Calculated properties

rev-vdW-DF2 predicts that Rb2Sn2O3 (R-3m) has a formation energy per atom of -1.55 eV per atom.